Relaxed structures from a DFT study of interstitial H near the interface of Al2O3 on cation-terminated In0.5Ga0.5As(001)

They can include metastable forms and reference structures, such as a clean host or a free molecule. Learned potentials proposed many of the starting structures, and made any amorphous part.

A periodic cell (Al58As48Ga28H3In28O98, charge -1), relaxed in r2SCAN:
263
Lattice="11.849 0 0 0 11.7451 0 0.4268 0.5867 31.418" pbc="T T T"
In 6.546 5.635 0.026
In 0.475 0.117 0.069
Ga 9.11 3.142 0.102
O 7.891 10.602 0.135
Ga 2.68 3.32 0.242
In 11.449 6.612 0.274
In 6.149 0.074 0.46
Ga 2.926 9.179 0.869
Ga 8.993 9.283 0.852
As 4.402 4.752 1.508
As 7.667 1.823 1.656
As 10.275 4.72 1.658
As 7.552 7.478 1.742
As 1.701 1.678 1.823
As 1.566 7.475 1.83
As 10.566 10.787 1.883
As 4.443 10.642 2.008
In 0.072 3.23 3.122
In 5.943 3.284 3.078
Ga 9.043 0.378 3.223
Ga 3.13 6.092 3.187
Ga 8.905 6.089 3.241
In 6.024 8.975 3.285
In 0.103 9.126 3.319
Ga 3.028 0.363 3.395
As 1.717 4.646 4.624
As 7.662 10.554 4.615
As 4.486 1.812 4.711
As 10.333 1.849 4.705
As 7.542 4.648 4.683
As 4.358 7.601 4.723
As 10.318 7.585 4.668
As 1.708 10.562 4.784
In 6.064 0.259 6.128
In 0.123 6.139 6.107
Ga 8.982 9.09 6.13
In 11.914 0.324 6.166
Ga 3.064 3.231 6.156
Ga 8.947 3.245 6.17
In 6.001 6.152 6.173
Ga 3.051 9.094 6.219
As 1.697 1.772 7.619
As 7.617 1.752 7.621
As 4.407 4.684 7.633
As 10.354 4.694 7.59
As 1.671 7.616 7.624
As 7.608 7.648 7.607
As 4.446 10.569 7.616
As 10.328 10.562 7.604
Ga 9.003 6.172 9.047
Ga 3.066 0.29 9.074
Ga 8.984 0.292 9.086
In 6.017 3.218 9.102
In 11.93 3.225 9.099
Ga 3.043 6.154 9.079
In 6.012 9.1 9.113
In 11.91 9.086 9.089
As 1.667 4.724 10.544
As 7.648 4.712 10.513
As 4.416 7.587 10.541
As 1.675 10.569 10.512
As 7.613 10.587 10.541
As 4.42 1.748 10.554
As 10.353 1.741 10.565
As 10.343 7.593 10.556
In 6.066 0.337 12.048
Ga 3.043 3.251 11.975
Ga 9 3.26 12.014
In 6.073 6.166 12.024
Ga 3.005 9.053 11.951
Ga 8.958 9.084 11.979
In 11.956 0.266 12.052
In 11.941 6.15 12.088
As 4.393 10.52 13.332
As 4.477 4.653 13.429
As 10.328 10.495 13.436
As 1.666 1.841 13.458
As 7.652 1.843 13.501
As 1.656 7.678 13.534
As 7.621 7.664 13.497
As 10.33 4.698 13.552
Ga 3.066 12.014 14.734
Ga 3.145 6.173 14.823
Ga 9.047 0.308 14.88
In 5.989 9.181 14.898
Ga 8.983 6.22 15.043
In 11.818 3.136 15.068
In 6.036 3.262 15.056
In 11.73 8.985 15.066
As 1.957 4.51 16.229
As 1.565 10.716 16.176
As 4.584 1.402 16.292
As 7.493 10.783 16.293
As 4.449 7.622 16.384
As 7.731 4.635 16.51
As 10.31 1.609 16.553
As 10.4 7.43 16.699
Ga 2.828 9.12 17.44
Ga 8.773 9.1 17.463
Ga 3.14 2.762 17.596
In 6.42 6.47 17.707
In 0.397 0.495 17.995
O 1.524 7.926 18.161
In 6.117 0.35 18.299
In 1.454 5.888 18.265
O 7.342 8.189 18.346
Ga 9.004 2.955 18.397
O 1.628 2.143 18.579
O 4.327 3.335 18.938
O 7.837 1.377 18.99
O 2.707 10.004 19.115
O 8.73 10.141 19.14
O 3.299 5.997 19.532
O 4.313 0.698 19.613
H 9.123 5.609 19.666
O 6.009 5.904 19.747
Al 1.233 8.758 19.678
Al 7.192 9.296 19.721
O 5.671 10.212 19.668
O 0.771 4.651 19.806
Al 4.597 4.834 19.77
O 11.433 9.345 19.838
H 9.139 6.32 19.894
O 11.643 11.784 19.944
Al 1.179 2.956 20.082
Al 10.17 10.665 20.113
Al 3.981 10.771 20.117
Al 4.395 2.243 20.578
O 12.053 7.15 20.634
Al 8.018 1.45 20.77
O 11.493 2.524 20.834
O 6.288 2.219 20.929
O 2.411 8.367 20.975
O 2.626 2.935 21.097
Al 3.147 6.83 21.06
O 9.599 0.517 21.154
O 7.234 8.226 21.183
Al 0.507 5.589 21.262
Al 6.243 6.724 21.33
O 4.77 4.057 21.364
Al 11.029 8.427 21.402
O 8.586 3.105 21.529
O 9.611 9.641 21.491
Al 11.442 0.847 21.615
O 3.224 10.667 21.822
Al 10.322 3.316 21.944
Al 6.761 3.693 21.92
O 2.186 5.666 22.029
O 4.611 6.919 21.999
O 7.358 11.926 21.955
O 4.324 1.255 22.2
O 10.983 4.96 22.196
O 6.974 5.452 22.337
O 1.263 0.943 22.395
Al 3.113 4.075 22.446
O 9.92 7.44 22.475
Al 8.501 8.597 22.504
O 0.398 9.152 22.529
Al 2.219 9.292 22.484
Al 6.004 1.109 22.622
Al 9.016 11.486 22.815
Al 2.899 12.148 22.822
O 10.897 11.498 23.087
O 11.033 2.384 23.278
O 6.546 2.72 23.382
Al 10.309 6.058 23.475
O 1.636 3.76 23.614
O 2.924 8.114 23.648
O 4.199 4.745 23.713
O 8.559 9.983 23.71
Al 1.047 2.083 23.792
Al 3.834 6.556 23.822
O 7.627 7.699 23.834
Al 11.867 10.287 23.853
O 8.855 1.175 23.962
Al 7.305 5.997 24.031
O 1.848 10.359 24.115
O 8.989 5.192 24.232
O 6.178 0.48 24.394
O 2.817 1.309 24.369
O 11.784 6.377 24.432
Al 7.354 1.785 24.614
Al 1.21 5.117 24.728
O 5.311 6.813 24.742
Al 10.337 1.678 24.892
Al 8.194 8.943 25.112
Al 2.438 8.988 25.113
O 12.115 1.452 25.239
Al 5.084 4.64 25.248
O 6.84 4.797 25.245
O 11.056 9.566 25.243
O 2.657 5.948 25.257
O 6.373 9.548 25.407
O 9.499 7.574 25.559
Al 8.57 4.147 25.707
Al 11.432 7.781 25.706
O 10.259 3.359 25.793
Al 3.72 1.462 25.886
Al 5.422 8.157 25.902
Al 6.098 11.23 25.859
O 4.668 3.02 25.977
O 7.851 2.53 26.082
O 1.275 8.314 26.223
O 3.758 8.753 26.239
O 9.774 0.499 26.28
O 1.059 4.309 26.311
O 4.593 11.802 26.555
O 8.613 9.7 26.709
Al 10.307 10.508 26.703
Al 0.768 1.05 26.844
O 4.564 5.356 26.907
Al 2.648 5.106 27.02
O 2.422 1.492 27.13
Al 11.444 3.664 27.093
O 11.168 6.569 27.05
Al 9.403 6.654 27.058
O 6.596 7.471 27.09
O 12.126 11.176 27.068
O 6.97 12.053 27.212
O 8.749 5.045 27.256
Al 8.484 1.278 27.37
Al 2.625 8.092 27.61
Al 4.886 3.66 27.743
O 11.577 2.069 27.875
O 1.944 6.448 27.988
Al 7.649 8.834 28.045
Al 5.625 6.329 28.135
O 3.131 3.811 28.21
O 10.841 9.453 28.215
Al 12.132 6.205 28.45
O 4.187 7.55 28.425
Al 5.436 12.103 28.361
O 4.939 2.091 28.482
O 8.833 2.664 28.545
O 6.296 4.61 28.48
O 8.887 7.462 28.472
O 6.073 9.706 28.45
Al 12.232 10.416 28.626
Al 8.043 4.219 28.722
O 11.767 4.495 28.689
O 1.979 9.521 28.698
Al 3.105 1.954 28.765
O 9.254 12.047 28.825
Al 10.576 1.413 29.231
O 3.731 11.901 29.154
Al 5.212 8.561 29.442
Al 10.012 8.475 29.465
O 8.454 9.499 29.529
O 6.213 7.114 29.749
O 11.455 7.186 29.679
O 11.767 11.773 29.723
Al 3.042 10.473 29.771
Al 8.092 11.158 29.794
O 6.535 12.024 29.836
O 1.739 2.133 29.918
Al 0.656 3.537 30.023
O 8.349 4.754 30.433
O 10.911 2.679 30.572
O 4.195 9.379 30.593
H 4.141 3.258 30.685
O 1.508 4.659 31.061
O 10.479 8.818 31.182
O 2.15 10.78 31.253

A periodic cell (Al58As48Ga28H3In28O98, charge +1), relaxed in HSE06:
263
Lattice="11.849 0 0 0 11.7451 0 0.4268 0.5867 31.418" pbc="T T T"
In 6.507 5.645 0.038
In 0.494 0.098 0.096
Ga 9.077 3.137 0.089
O 7.883 10.594 0.14
Ga 2.666 3.312 0.245
In 11.414 6.611 0.289
In 6.144 0.05 0.476
Ga 2.922 9.158 0.856
Ga 8.972 9.272 0.861
As 4.397 4.732 1.525
As 7.651 1.809 1.664
As 10.259 4.703 1.66
As 1.693 1.673 1.838
As 1.546 7.467 1.833
As 7.533 7.464 1.762
As 10.562 10.771 1.891
As 4.437 10.617 2.015
In 0.054 3.22 3.124
In 5.939 3.267 3.086
Ga 9.035 0.369 3.226
Ga 3.114 6.081 3.188
Ga 8.897 6.071 3.249
In 6.01 8.96 3.3
In 0.096 9.114 3.327
Ga 3.023 0.346 3.4
As 1.699 4.633 4.63
As 7.649 10.541 4.625
As 4.482 1.798 4.721
As 10.327 1.838 4.717
As 7.531 4.629 4.698
As 4.349 7.585 4.737
As 10.314 7.572 4.678
As 1.696 10.548 4.797
In 6.056 0.247 6.129
In 0.117 6.127 6.109
Ga 8.974 9.077 6.131
In 11.903 0.311 6.164
Ga 3.053 3.217 6.155
Ga 8.938 3.23 6.184
In 5.992 6.136 6.172
Ga 3.042 9.079 6.228
As 7.603 1.729 7.642
As 1.682 1.756 7.627
As 4.401 4.673 7.641
As 10.353 4.688 7.607
As 1.659 7.598 7.643
As 7.596 7.631 7.615
As 4.442 10.559 7.63
As 10.323 10.55 7.614
Ga 3.051 0.276 9.072
Ga 8.974 0.266 9.096
In 6.004 3.206 9.095
In 11.923 3.211 9.094
Ga 3.04 6.138 9.086
Ga 8.997 6.167 9.052
In 6.006 9.083 9.106
In 11.902 9.078 9.085
As 7.638 4.696 10.516
As 1.658 10.555 10.529
As 4.408 1.738 10.56
As 10.35 1.727 10.575
As 1.657 4.704 10.559
As 4.418 7.579 10.558
As 10.338 7.598 10.578
As 7.606 10.547 10.57
Ga 2.996 9.043 11.949
In 6.042 0.308 12.022
Ga 3.03 3.229 11.976
Ga 8.991 3.244 11.997
In 6.085 6.162 12.01
Ga 8.953 9.06 12.021
In 11.941 0.254 12.05
In 11.944 6.154 12.072
As 4.38 10.509 13.348
As 4.483 4.649 13.413
As 1.647 1.822 13.482
As 7.63 1.818 13.481
As 10.328 4.697 13.541
As 10.325 10.497 13.487
As 7.629 7.608 13.56
As 1.651 7.669 13.552
Ga 3.046 11.995 14.746
Ga 3.15 6.154 14.803
Ga 8.977 0.283 14.87
In 5.986 9.167 14.878
In 5.978 3.196 14.995
In 11.829 3.182 15.039
Ga 9.036 6.168 15.085
In 11.732 8.96 15.084
As 1.976 4.502 16.233
As 1.546 10.704 16.218
As 4.572 1.388 16.304
As 7.47 10.755 16.315
As 4.49 7.58 16.377
As 10.324 1.603 16.506
As 7.643 4.562 16.506
As 10.414 7.411 16.754
Ga 2.885 9.094 17.398
Ga 8.781 9.087 17.466
Ga 3.157 2.77 17.614
In 6.436 6.458 17.77
In 0.388 0.541 17.999
Ga 8.839 2.861 18.013
O 1.549 7.969 18.219
In 6.128 0.37 18.272
In 1.592 5.913 18.258
O 7.378 8.169 18.385
O 1.629 2.158 18.58
O 7.839 1.512 18.944
O 4.319 3.362 18.96
H 9.61 3.723 19.053
O 2.83 10.025 19.108
O 8.777 10.147 19.124
O 4.362 0.728 19.595
O 3.328 6.026 19.555
Al 1.365 9.036 19.603
Al 7.237 9.307 19.739
O 5.745 10.27 19.673
O 0.79 4.681 19.801
Al 4.603 4.841 19.817
O 6.025 5.892 19.781
H 11.148 6.803 19.859
O 11.516 9.324 19.941
O 11.663 11.776 19.935
Al 1.189 2.968 20.081
Al 10.187 10.682 20.132
Al 4.067 10.82 20.145
Al 4.409 2.256 20.597
O 11.687 6.961 20.643
Al 8.026 1.503 20.759
O 11.502 2.551 20.835
O 6.292 2.254 20.919
O 2.211 8.308 20.976
O 9.605 0.538 21.118
O 2.623 2.945 21.109
Al 3.11 6.849 21.079
O 7.219 8.234 21.195
Al 0.476 5.452 21.338
O 4.75 4.056 21.399
Al 6.226 6.736 21.363
O 8.584 3.121 21.523
Al 10.991 8.488 21.499
O 9.578 9.638 21.469
Al 11.45 0.87 21.637
O 3.209 10.629 21.792
Al 6.764 3.703 21.95
O 7.374 11.956 21.92
Al 10.304 3.291 21.974
O 2.129 5.682 22.016
O 4.579 6.947 21.984
O 4.338 1.192 22.178
O 10.932 4.931 22.271
O 1.278 0.939 22.389
O 6.942 5.463 22.367
Al 3.097 4.084 22.466
O 9.893 7.465 22.522
Al 8.466 8.601 22.528
Al 2.186 9.28 22.494
Al 6.016 1.097 22.635
O 0.378 9.08 22.618
Al 9.018 11.497 22.802
Al 2.897 12.117 22.833
O 10.906 11.449 23.019
O 11.041 2.324 23.256
O 6.548 2.701 23.381
Al 10.256 6.087 23.546
O 1.61 3.772 23.605
O 2.915 8.114 23.632
O 4.174 4.766 23.726
O 8.552 9.996 23.696
Al 1.063 2.072 23.8
O 8.879 1.171 23.947
Al 3.821 6.568 23.879
O 7.609 7.716 23.852
Al 11.862 10.294 23.883
Al 7.235 6.026 24.079
O 1.859 10.371 24.083
O 8.933 5.212 24.263
O 6.208 0.462 24.386
O 2.819 1.316 24.359
O 11.769 6.382 24.44
Al 7.376 1.769 24.608
Al 1.189 5.127 24.747
O 5.327 6.844 24.73
Al 10.327 1.696 24.928
Al 2.44 8.995 25.104
Al 8.195 8.964 25.12
O 12.109 1.445 25.236
Al 5.056 4.602 25.263
O 6.799 4.783 25.256
O 2.635 5.967 25.254
O 11.049 9.592 25.263
O 6.381 9.564 25.416
O 9.51 7.58 25.544
Al 8.546 4.159 25.727
Al 11.429 7.801 25.721
O 10.263 3.384 25.787
Al 3.705 1.459 25.902
Al 5.431 8.178 25.917
Al 6.105 11.242 25.879
O 4.64 3.01 25.985
O 7.869 2.529 26.055
O 1.274 8.335 26.206
O 3.757 8.758 26.215
O 9.764 0.518 26.294
O 1.053 4.314 26.316
O 4.594 11.812 26.545
O 8.619 9.71 26.707
Al 10.301 10.529 26.728
Al 0.753 1.064 26.854
O 4.537 5.357 26.892
Al 2.633 5.112 27.037
O 2.408 1.493 27.133
Al 11.434 3.681 27.108
O 11.162 6.588 27.057
Al 9.397 6.671 27.059
O 6.601 7.47 27.083
O 12.113 11.193 27.078
O 6.966 12.075 27.223
O 8.728 5.07 27.26
Al 8.476 1.309 27.396
Al 2.625 8.104 27.601
Al 4.86 3.671 27.757
O 11.559 2.08 27.876
O 1.933 6.468 27.981
Al 7.652 8.848 28.048
Al 5.614 6.34 28.127
O 3.113 3.818 28.215
O 10.845 9.466 28.221
O 4.189 7.561 28.395
O 6.074 9.701 28.437
Al 5.437 12.127 28.377
O 4.921 2.104 28.488
O 8.742 2.698 28.532
O 6.26 4.633 28.475
Al 12.125 6.22 28.46
O 8.886 7.484 28.468
Al 0.394 10.415 28.625
Al 8.001 4.25 28.733
O 11.769 4.508 28.693
O 1.989 9.533 28.68
Al 3.092 1.957 28.774
O 9.263 12.087 28.846
O 3.732 11.907 29.147
Al 10.631 1.379 29.258
Al 5.21 8.563 29.428
Al 10.009 8.488 29.469
O 8.462 9.527 29.514
O 6.194 7.114 29.749
O 11.459 7.202 29.689
O 11.793 11.761 29.736
Al 3.05 10.477 29.763
Al 8.096 11.18 29.801
O 6.533 12.031 29.847
O 1.719 2.128 29.917
Al 0.644 3.537 30.033
O 8.308 4.768 30.448
O 10.89 2.682 30.56
O 4.191 9.373 30.578
H 4.127 3.245 30.684
O 1.496 4.646 31.073
O 10.447 8.8 31.192
O 2.161 10.776 31.244

A periodic cell (Al58As48Ga28H3In28O98, net moment 1 μB), relaxed in HSE06:
263
Lattice="11.849 0 0 0 11.7451 0 0.4268 0.5867 31.418" pbc="T T T"
In 6.517 5.64 0.033
In 0.493 0.107 0.078
Ga 9.088 3.138 0.081
O 7.876 10.592 0.125
Ga 2.668 3.312 0.237
In 11.423 6.613 0.275
In 6.147 0.057 0.464
Ga 8.973 9.274 0.842
Ga 2.925 9.17 0.85
As 4.401 4.734 1.52
As 7.656 1.813 1.657
As 10.267 4.708 1.653
As 1.693 1.675 1.83
As 1.551 7.473 1.823
As 7.538 7.467 1.753
As 10.561 10.774 1.877
As 4.443 10.625 2.011
In 0.059 3.223 3.12
In 5.943 3.269 3.082
Ga 9.038 0.37 3.219
Ga 3.118 6.086 3.182
Ga 8.902 6.077 3.242
In 6.015 8.963 3.293
In 0.096 9.119 3.316
Ga 3.025 0.35 3.394
As 1.703 4.638 4.624
As 7.652 10.544 4.619
As 4.484 1.801 4.715
As 10.331 1.839 4.71
As 7.535 4.635 4.69
As 4.353 7.589 4.73
As 10.317 7.576 4.671
As 1.696 10.552 4.788
In 6.057 0.249 6.127
In 0.117 6.13 6.105
Ga 8.976 9.08 6.13
In 11.907 0.314 6.164
Ga 3.055 3.221 6.153
Ga 8.941 3.233 6.178
In 5.994 6.139 6.171
Ga 3.042 9.082 6.222
As 7.604 1.736 7.633
As 1.685 1.76 7.624
As 4.404 4.675 7.637
As 10.354 4.69 7.601
As 1.659 7.602 7.635
As 7.597 7.635 7.612
As 4.442 10.561 7.624
As 10.326 10.552 7.61
Ga 3.055 0.279 9.076
Ga 8.976 0.274 9.091
In 6.007 3.207 9.099
In 11.926 3.215 9.097
Ga 3.039 6.141 9.083
Ga 8.997 6.167 9.053
In 6.004 9.087 9.108
In 11.902 9.077 9.088
As 7.638 4.698 10.517
As 1.661 10.556 10.523
As 4.413 1.74 10.562
As 10.35 1.732 10.569
As 1.66 4.707 10.557
As 4.415 7.579 10.551
As 10.338 7.593 10.575
As 7.603 10.562 10.556
In 6.05 0.315 12.037
In 11.943 0.258 12.048
Ga 3.034 3.234 11.985
Ga 8.994 3.247 12.007
In 6.073 6.156 12.014
Ga 2.996 9.041 11.954
Ga 8.946 9.068 12.007
In 11.943 6.148 12.083
As 4.385 10.51 13.343
As 4.481 4.65 13.432
As 1.648 1.821 13.475
As 7.636 1.827 13.496
As 7.609 7.628 13.533
As 1.649 7.669 13.549
As 10.319 10.503 13.464
As 10.33 4.689 13.551
Ga 3.049 11.993 14.746
Ga 3.149 6.164 14.828
Ga 8.992 0.287 14.886
In 5.973 9.165 14.896
In 5.998 3.212 15.031
In 11.83 3.162 15.06
Ga 9.024 6.205 15.057
In 11.721 8.975 15.069
As 1.976 4.488 16.234
As 1.558 10.686 16.197
As 4.575 1.38 16.306
As 7.468 10.758 16.313
As 4.451 7.611 16.397
As 10.388 1.546 16.542
As 7.677 4.607 16.518
As 10.405 7.425 16.717
Ga 2.824 9.098 17.485
Ga 8.774 9.089 17.48
Ga 3.153 2.753 17.621
In 6.403 6.474 17.747
In 0.475 0.449 18.057
Ga 8.836 2.79 18.061
O 1.524 7.895 18.192
In 1.521 5.861 18.272
In 6.084 12.059 18.299
O 7.35 8.178 18.367
O 1.636 2.144 18.6
O 7.825 1.419 18.95
O 4.334 3.341 18.953
O 2.736 10.001 19.119
O 8.733 10.148 19.14
H 9.449 6.086 19.39
O 4.327 0.7 19.613
O 3.321 5.999 19.552
Al 1.177 8.671 19.723
Al 7.203 9.3 19.733
O 5.692 10.236 19.662
O 0.782 4.665 19.812
Al 4.605 4.829 19.802
O 6.019 5.895 19.764
O 11.409 9.336 19.844
H 9.131 5.726 19.96
O 11.651 11.775 19.961
Al 1.19 2.968 20.1
Al 10.169 10.67 20.127
Al 3.986 10.774 20.128
Al 4.41 2.244 20.592
O 12.056 7.168 20.645
Al 8.032 1.474 20.759
O 11.491 2.534 20.814
O 6.305 2.226 20.904
O 2.417 8.369 20.978
O 9.601 0.528 21.127
O 2.64 2.95 21.107
Al 3.157 6.836 21.081
O 7.225 8.232 21.189
Al 0.512 5.602 21.269
Al 6.248 6.727 21.348
O 4.79 4.048 21.383
Al 11.008 8.439 21.42
O 8.609 3.129 21.461
O 9.593 9.652 21.497
Al 11.444 0.863 21.625
O 3.229 10.675 21.823
Al 10.333 3.325 21.937
Al 6.76 3.696 21.909
O 7.372 11.936 21.928
O 2.186 5.672 22.029
O 4.62 6.922 22.006
O 4.346 1.246 22.195
O 10.982 4.973 22.191
O 6.99 5.45 22.331
O 1.274 0.961 22.388
Al 3.111 4.087 22.465
O 9.91 7.444 22.472
Al 8.489 8.599 22.513
O 0.398 9.155 22.522
Al 2.219 9.303 22.482
Al 6.024 1.101 22.624
Al 9.025 11.479 22.798
Al 2.907 12.159 22.821
O 10.905 11.49 23.054
O 11.039 2.378 23.258
O 6.582 2.706 23.355
Al 10.309 6.071 23.484
O 1.632 3.771 23.616
O 2.922 8.12 23.639
O 4.197 4.764 23.717
O 8.551 9.984 23.704
Al 1.057 2.09 23.792
Al 3.827 6.567 23.843
O 7.619 7.699 23.835
Al 11.87 10.291 23.845
O 8.88 1.168 23.941
Al 7.324 5.992 24.028
O 1.848 10.362 24.099
O 8.995 5.192 24.228
O 6.207 0.477 24.386
O 2.823 1.325 24.362
O 11.783 6.386 24.43
Al 7.384 1.778 24.596
Al 1.206 5.128 24.735
O 5.298 6.82 24.763
Al 10.336 1.693 24.901
Al 2.437 8.994 25.104
Al 8.19 8.95 25.114
O 12.113 1.463 25.229
O 6.84 4.804 25.235
O 11.06 9.579 25.235
Al 5.081 4.68 25.258
O 2.652 5.958 25.256
O 6.375 9.56 25.414
O 9.502 7.581 25.547
Al 8.572 4.156 25.714
Al 11.432 7.795 25.707
O 10.268 3.376 25.791
Al 3.724 1.491 25.887
Al 5.421 8.172 25.915
Al 6.11 11.246 25.867
O 7.872 2.534 26.05
O 4.657 3.053 25.975
O 1.275 8.327 26.213
O 3.754 8.772 26.226
O 9.774 0.516 26.284
O 1.055 4.326 26.313
O 4.609 11.839 26.544
O 8.622 9.71 26.698
Al 10.31 10.524 26.698
Al 0.767 1.066 26.836
O 4.552 5.378 26.912
Al 2.642 5.121 27.023
O 11.165 6.588 27.049
O 2.419 1.506 27.121
Al 11.445 3.678 27.098
Al 9.401 6.673 27.055
O 6.599 7.484 27.093
O 12.123 11.195 27.061
O 6.978 12.073 27.217
O 8.74 5.069 27.251
Al 8.488 1.308 27.378
Al 2.628 8.109 27.6
Al 4.871 3.685 27.742
O 11.578 2.08 27.872
O 1.943 6.469 27.983
Al 7.658 8.852 28.039
Al 5.619 6.35 28.136
O 3.12 3.826 28.207
O 10.852 9.468 28.205
Al 12.132 6.22 28.446
O 4.191 7.575 28.407
Al 5.441 12.142 28.36
O 4.929 2.118 28.479
O 8.769 2.698 28.524
O 6.276 4.638 28.477
O 8.89 7.482 28.467
O 6.09 9.714 28.451
Al 0.397 10.423 28.608
Al 8.016 4.248 28.721
O 11.771 4.51 28.687
O 1.991 9.543 28.681
Al 3.099 1.97 28.759
O 9.263 12.089 28.84
O 3.738 11.919 29.139
Al 10.626 1.389 29.24
Al 5.217 8.575 29.431
Al 10.018 8.492 29.455
O 8.474 9.53 29.506
O 11.467 7.204 29.678
O 11.794 11.767 29.723
O 6.194 7.121 29.759
Al 3.054 10.49 29.756
Al 8.09 11.181 29.782
O 6.535 12.047 29.838
O 1.732 2.136 29.913
Al 0.65 3.541 30.02
O 8.319 4.766 30.44
O 10.899 2.683 30.555
O 4.197 9.39 30.578
H 4.137 3.252 30.681
O 1.499 4.648 31.068
O 10.455 8.801 31.182
O 2.167 10.79 31.24
